formula	space group	functional	remark	longitudinal speed of sound in a polycrystal [km/s]	transverse speed of sound in a polycrystal [km/s]	elastic Debye temperature [K]
half-Heusler NiSbY	-	AM05+U	-	4.918	2.835	344.8
LuFeNSe	P4/mmm	PBEsol	not the ground state	4.715	2.603	347.9
zirconium iron germanide (ZrFe2Ge)	No. 225	PBEsol	-	6.326	3.471	489.0
intermetallic MgCd	No. 123	PBEsol	-	3.454	1.470	180.5
intermetallic CuInSn	No. 216	PET-OMat-S (machine-learned potential)	-	3.424	1.587	190.0
intermetallic Co2NiCu	No. 11	PBEsol	-	6.088	3.238	490.2
HfTiBr6	Fm-3m	SevenNet-l3i5 (machine-learned potential)	not the ground state	3.811	2.069	207.7
Ge6N6NiZn	No. 225	PET-OMat-S (machine-learned potential)	-	3.915	1.555	165.3